DFT results

Calculations on the etch step (*O)3SiF + HF(g) + MeOH(g) → (*O)2SiF2 + *OH + CH3OH(g) (HF breaking the Si-O back bond, with MeOH as the proton's relay) on SiO2 (amorphous, OH surface density 4.1/nm²) (site: Si, initial bonds: F 1.58 Å, O 1.60 Å, O 1.61 Å, O 1.63 Å, bond broken: 1.63 Å, cell area: 1.45 nm²) with HSE06-D3(BJ)//r²SCAN+rVV10 (remark: one patch of a glass that a learned potential made; one site of one small amorphous model; the reference surface relaxed to a lower form; the surface is metastable, as it has a lower form) yield a theoretical HOMO–LUMO gap of the thin slab before the step, including surface states of 7.35 eV, a vacuum-aligned HOMO level of the starting slab of -9.27 eV, a slab LUMO energy vs. vacuum before the reaction step of -1.92 eV, a theoretical electronic gap of the thin product slab (surface states included, no gas-phase products present) of 7.46 eV, an E_HOMO of the reacted slab (E_vac = 0, any gas product removed) of -9.34 eV and a position of the slab's lowest empty electronic level after the step and loss of any gaseous product (vacuum level set to zero) of -1.88 eV.